DFT results

* melt-quenched amorphous InGaZnO₄ (quench rate 3 K/ps), In atom (neighbours O at 2.16, 2.16, 2.24 and 2.32 Å; nearest metal Zn at 3.29 Å; 1.96 Å from the defect) with the most spin in its sphere at an O vacancy (charge +1; the missing O was bonded to 1 In, 1 Ga and 1 Zn; nearest metals In at 2.0 Å, Zn at 2.0 Å, Ga at 2.6 Å, Ga at 3.2 Å and In at 3.8 Å): r2SCAN (remark: a learned potential made the glass; it may ionize in a larger cell; this form is never the stable one in HSE06) net s spin on the atom (in its PAW sphere) 0.169 electrons, net p spin on the atom (in its PAW sphere) 0.076 electrons, net d spin on the atom (in its PAW sphere) 0.000 electrons
* phosphosilicate glass with one P to eight Si (modelled as Si32P4O74), one CO2 molecule, at one cell's bottleneck, in a ring of 10 Si and 10 O atoms, centred 2.09 Å from the nearest atom of the undisturbed glass, closest contact C to O 2.52 Å, at the transition state: r2SCAN+rVV10 (remark: the glass is a bond-switching model) Bader charge of the molecule -0.04 e, longest bond length in the molecule 1.167 Å, largest displacement of an atom of the glass 0.50 Å, strain energy of the glass 0.48 eV
* thermal ALD of CoSi on Co/Si-terminated CoSi(100) using the pulse sequence Co(acac)3/SiH₄/H₂, doses: 10 Pa for 2 s then 100 Pa for 10 s then 100 Pa for 10 s, with 5 s purges, acac: acetylacetonate: a mean-field microkinetic model on RPBE//rev-vdW-DF2 (worse than guessing on published processes) (remark: this model missed its lab check; the model has no sink for the precursor's carbon, so any that stays limits growth; no growth of CoSi; that may be false, as this functional puts deposition too far uphill) net Co growth per cycle (400 °C) 0.00 atoms/nm², net Si growth per cycle (400 °C) 0.00 atoms/nm²
* atomic O adsorbed on Mo(110) precovered with 5.3 C per nm², 1.12 nm² cell: rev-vdW-DF2 (remark: the surface itself rearranges; the layer rearranges into a lower form than its reference) net Bader charge on the adsorbate -1.08 e, work function change on adsorption -0.01 eV, highest harmonic wavenumber of the adsorbate 506 cm-1
* breakup of the free negative ion InF₃⁻ into InF₂⁻ and F fragments: ωB97M-V//ωB97X-D3(BJ) (remark: not checked against measurements) dissociation energy at 0 K 3.66 eV
* amorphous In-Ga-O with In:Ga = 3:1, Ga atom (bonded to 4 O; 3.69 Å from the defect) at interstitial H (charge -1; as a hydroxyl; nearest metals Ga at 2.4 Å, Ga at 2.5 Å, In at 2.7 Å, Ga at 2.8 Å and In at 3.0 Å): HSE06 on r2SCAN geometries (remark: such values missed their lab check; a learned potential made the glass; it may ionize in a larger cell; metals trap two of the electrons, and in HSE06 such forms are almost never as stable as charge +1; includes a lasting rearrangement of the glass; the sign means little, as η is near 1) quadrupole coupling C_Q of ⁷¹Ga -19.5 MHz
* amorphous HfO2 with 6.7 OH per nm², reaction O-H* + Hf(MeCp)2Me(OMe) → O-Hf(MeCp)2(OMe)* + CH4 (Hf(MeCp)2Me(OMe) = methoxo(methyl)bis(methylcyclopentadienyl)hafnium) at a full inhibitor layer of bis(dimethylamino)dimethylsilane (bound by SiMe2(NMe2)2 + H* → SiC4H12N* + C2H7N; 1.7 per nm²), 1.19 nm² cell, gas at 10 Pa: transition-state theory on HSE06-D3(BJ)//r2SCAN+rVV10 (remark: not checked against measurements; a surface atom is drawn up, over an unknown barrier; an unconfirmed saddle; one patch of a glass that a learned potential made; with estimated vibrations) log10 of the rate constant of the reaction from the adsorbed state in s⁻¹ (250 °C) -11.0
* the gas-phase ion-pair formation e⁻ + Si(SiMe3)F2 → SiF2⁻ + SiMe3⁺ + e⁻: PBE0-D3(BJ)//ωB97X-D3(BJ) (remark: not checked against measurements) thermochemical threshold energy at 0 K 7.34 eV